Computed values

Task: estimate the DFT-LDA result for Co3NbTe4 in P-43m.
Answer: near-Fermi-level density of states (DOS, window half-width ≈ 0.2 eV) 0.740 states/eV per atom

Q: What does WC give for Al5Rh4Ti in P4/mmm (-2.25% biaxial strain in the (001) plane)?
A: The near-Fermi-level density of states (DOS, window half-width ≈ 0.2 eV) is 0.315 states/eV per atom.

Task: estimate the TM result for C2PbSi2 in R3m.
Answer: near-Fermi-level density of states (DOS, window half-width ≈ 0.2 eV) 0.190 states/eV per atom

Q: What does N12 give for SnTi3C2Se2 in P3m1?
A: The near-Fermi-level density of states (DOS, window half-width ≈ 0.2 eV) is 0.420 states/eV per atom.

Q: What does HSE06 hybrid DFT give for CaPt3Si2 in P6/mmm (on the lattice of CaNi3Si2)?
A: The near-Fermi-level density of states (DOS, window half-width ≈ 0.2 eV) is 0.227 states/eV per atom.

Task: estimate the r2SCAN+D3(BJ) result for GaSb2Se in R3m (+1.8% shear strain between [0001] and [11-20]).
Answer: near-Fermi-level density of states (DOS, window half-width ≈ 0.2 eV) 0.374 states/eV per atom, average electron speed at the Fermi level 5.745 10⁵ m/s, ΔE vs. the undeformed cell 0.152 meV atom⁻¹ and shear stress σ_s 0.112 GPa

Q: What does AM05 give for CoNi6Sb in P4/mmm (+1% biaxial strain in the (110) plane)?
A: The near-Fermi-level density of states (DOS, window half-width ≈ 0.2 eV) is 1.319 states/eV per atom, the spin polarization around the Fermi energy is -72.02 % and the maximum atom-resolved spin moment is 1.869 Bohr magnetons.

Task: estimate the r2SCAN meta-GGA result for TaNb3AsP3 in Cm (-1.5% biaxial strain in the (001) plane).
Answer: near-Fermi-level density of states (DOS, window half-width ≈ 0.2 eV) 0.122 states/eV per atom, ΔE vs. the undeformed cell 7.682 meV atom⁻¹ and mean in-plane stress σ_∥ (positive = tensile) -4.950 GPa

Task: estimate the DFT (PBEsol) result for Co5Pd2Pt3 in P3m1.
Answer: near-Fermi-level density of states (DOS, window half-width ≈ 0.2 eV) 1.015 states/eV per atom, spin polarization around the Fermi energy -63.58 % and maximum atom-resolved spin moment 2.004 Bohr magnetons

Task: estimate the DFT-LDA result for CoHf2Si2 in C2/m (+1.5% biaxial strain in the (001) plane).
Answer: near-Fermi-level density of states (DOS, window half-width ≈ 0.2 eV) 0.670 states/eV per atom

Task: estimate the DFT (PBEsol) result for Ge2In in I4/mmm.
Answer: near-Fermi-level density of states (DOS, window half-width ≈ 0.2 eV) 0.444 states/eV per atom and average electron speed at the Fermi level 11.58 10⁵ m/s

Task: estimate the r2SCAN meta-GGA result for Bi4La5Sb in I4/m (+1% uniaxial strain along [001]).
Answer: near-Fermi-level density of states (DOS, window half-width ≈ 0.2 eV) 0.073 states/eV per atom, ΔE vs. the undeformed cell 1.313 meV atom⁻¹ and longitudinal stress in uniaxial tension (+) or compression (−) 1.125 GPa

Q: What does r2SCAN meta-GGA give for Hf4Ru5Zn in P4/mmm?
A: The near-Fermi-level density of states (DOS, window half-width ≈ 0.2 eV) is 0.329 states/eV per atom.

Q: What does r2SCAN-L give for antimony(III) telluride in R-3m (on the lattice of Pt2Te3) (remark: doubtful)?
A: The near-Fermi-level density of states (DOS, window half-width ≈ 0.2 eV) is 0.380 states/eV per atom.

Task: estimate the PBEsol+SOC result for Ce2MnRuSi2 in P-4m2.
Answer: near-Fermi-level density of states (DOS, window half-width ≈ 0.2 eV) 1.767 states/eV per atom

Task: estimate the WC result for Al2C2CrMo3 in P3m1 (+4.5% shear strain between [1-100] and [11-20]).
Answer: near-Fermi-level density of states (DOS, window half-width ≈ 0.2 eV) 0.686 states/eV per atom